First-principles data

monoclinic Zr2Se in C2/m / r2SCAN / ħω_p 1.98 eV / rms Fermi velocity ⟨v_F²⟩^(1/2) 2.10 ×10⁵ m/s / product of resistivity and mean free path 30.8 ×10⁻¹⁶ Ω m² / plasma frequency along the direction where it is lowest 1.42 eV / maximum plasma frequency 2.58 eV / product of bulk resistivity and mean free path (ρ_0λ) along the optimal axis 20.3 ×10⁻¹⁶ Ω m²
trigonal Hf2Ni3AuAl2 in P3m1 / r2SCAN / ħω_p 3.49 eV / rms Fermi velocity ⟨v_F²⟩^(1/2) 5.62 ×10⁵ m/s / product of resistivity and mean free path 23.4 ×10⁻¹⁶ Ω m² / plasma frequency along the direction where it is lowest 1.47 eV / maximum plasma frequency 4.14 eV / product of bulk resistivity and mean free path (ρ_0λ) along the optimal axis 16.6 ×10⁻¹⁶ Ω m²
orthorhombic Sc5Ga2Sn2 in Cmce / r2SCAN / ħω_p 1.97 eV / rms Fermi velocity ⟨v_F²⟩^(1/2) 2.54 ×10⁵ m/s / product of resistivity and mean free path 35.5 ×10⁻¹⁶ Ω m² / plasma frequency along the direction where it is lowest 1.75 eV / maximum plasma frequency 2.25 eV / product of bulk resistivity and mean free path (ρ_0λ) along the optimal axis 27.8 ×10⁻¹⁶ Ω m²
tetragonal Y2RhAl4Ge2 in I4/mmm / r2SCAN / ħω_p 3.12 eV / rms Fermi velocity ⟨v_F²⟩^(1/2) 5.77 ×10⁵ m/s / product of resistivity and mean free path 30.4 ×10⁻¹⁶ Ω m² / plasma frequency along the direction where it is lowest 2.01 eV / maximum plasma frequency 3.54 eV / product of bulk resistivity and mean free path (ρ_0λ) along the optimal axis 23.5 ×10⁻¹⁶ Ω m²